Formula, Space group, Theory, Result
KBCl4, P21/m, r2SCAN+rVV10, average Bader volume per K atom 20.9 Å³; average Bader volume per B atom 2.5 Å³; average Bader volume per Cl atom 32.0 Å³
SrLa3NiCoO8, Pm, r2SCAN+U, average Bader volume per Sr atom 15.7 Å³; average Bader volume per La atom 17.9 Å³; average Bader volume per Ni atom 7.9 Å³; average Bader volume per Co atom 7.5 Å³; average Bader volume per O atom 12.7 Å³
TiPd9Zn2, P4/mmm, r2SCAN, average Bader volume per Ti atom 9.4 Å³; average Bader volume per Pd atom 15.9 Å³; average Bader volume per Zn atom 11.4 Å³
RbAg(HF2)2, I222, r2SCAN, average Bader volume per Rb atom 24.1 Å³; average Bader volume per Ag atom 22.3 Å³; average Bader volume per H atom 0.9 Å³; average Bader volume per F atom 15.6 Å³
MgPtZn4, F-43m, r2SCAN, average Bader volume per Mg atom 5.7 Å³; average Bader volume per Pt atom 25.1 Å³; average Bader volume per Zn atom 13.7 Å³
Fr2NiCl5, P4/mmm, r2SCAN+U+rVV10, average Bader volume per Fr atom 40.3 Å³; average Bader volume per Ni atom 9.4 Å³; average Bader volume per Cl atom 29.4 Å³
C18H20N4NiO6, P-1, r2SCAN+rVV10, average Bader volume per N atom 13.0 Å³; average Bader volume per H atom 5.1 Å³; average Bader volume per Ni atom 8.8 Å³; average Bader volume per C atom 9.5 Å³; average Bader volume per O atom 15.4 Å³
Y2Pt4Zn5, Fmmm, r2SCAN, average Bader volume per Y atom 15.9 Å³; average Bader volume per Pt atom 23.3 Å³; average Bader volume per Zn atom 14.4 Å³
ErPtAs, P63/mmc, r2SCAN, average Bader volume per Er atom 15.0 Å³; average Bader volume per Pt atom 23.2 Å³; average Bader volume per As atom 20.6 Å³
Cs3Bi7Se12, Cm, r2SCAN+rVV10, average Bader volume per Cs atom 38.7 Å³; average Bader volume per Bi atom 24.1 Å³; average Bader volume per Se atom 35.3 Å³
In4Ga5Sn2, P2/m, r2SCAN, average Bader volume per In atom 25.0 Å³; average Bader volume per Ga atom 20.7 Å³; average Bader volume per Sn atom 29.4 Å³
MgIn5Ga2, I4/mmm, r2SCAN, average Bader volume per Mg atom 8.3 Å³; average Bader volume per In atom 27.4 Å³; average Bader volume per Ga atom 22.5 Å³
Mg5ZnGa4, P4/mmm, r2SCAN, average Bader volume per Mg atom 6.6 Å³; average Bader volume per Zn atom 28.4 Å³; average Bader volume per Ga atom 30.6 Å³
Gd3RhAu2In3, P-62m, r2SCAN, average Bader volume per Gd atom 18.2 Å³; average Bader volume per Rh atom 22.8 Å³; average Bader volume per Au atom 29.1 Å³; average Bader volume per In atom 22.8 Å³
Ba2SnGe, Amm2, r2SCAN, average Bader volume per Ba atom 32.2 Å³; average Bader volume per Sn atom 42.6 Å³; average Bader volume per Ge atom 39.2 Å³
CaIn6Ga2, C2/m, r2SCAN, average Bader volume per Ca atom 14.5 Å³; average Bader volume per In atom 26.9 Å³; average Bader volume per Ga atom 23.8 Å³
Sc2NiPtGa4, Amm2, r2SCAN, average Bader volume per Sc atom 11.3 Å³; average Bader volume per Ni atom 16.2 Å³; average Bader volume per Pt atom 23.8 Å³; average Bader volume per Ga atom 16.6 Å³
Cs2OsO2Cl4, I4/mmm, r2SCAN+rVV10, average Bader volume per Cs atom 36.4 Å³; average Bader volume per Os atom 11.8 Å³; average Bader volume per O atom 18.9 Å³; average Bader volume per Cl atom 30.0 Å³
ScPd6Cu, Fm-3m, r2SCAN, average Bader volume per Sc atom 9.6 Å³; average Bader volume per Pd atom 16.4 Å³; average Bader volume per Cu atom 11.7 Å³
Zr4ZnSnC2, P-6m2, r2SCAN, average Bader volume per Zr atom 14.3 Å³; average Bader volume per Zn atom 25.0 Å³; average Bader volume per Sn atom 28.7 Å³; average Bader volume per C atom 14.8 Å³
Y2Ru3Ga, R-3m, r2SCAN, average Bader volume per Y atom 14.8 Å³; average Bader volume per Ru atom 20.6 Å³; average Bader volume per Ga atom 15.9 Å³
Er3CrS6, Pnnm, r2SCAN, average Bader volume per Er atom 14.4 Å³; average Bader volume per Cr atom 9.8 Å³; average Bader volume per S atom 23.7 Å³
NaPrP2S6, P21/c, r2SCAN, average Bader volume per Na atom 10.3 Å³; average Bader volume per Pr atom 19.6 Å³; average Bader volume per P atom 10.6 Å³; average Bader volume per S atom 29.6 Å³
RbKAs3, Fmmm, r2SCAN+rVV10, average Bader volume per Rb atom 30.8 Å³; average Bader volume per K atom 22.1 Å³; average Bader volume per As atom 36.9 Å³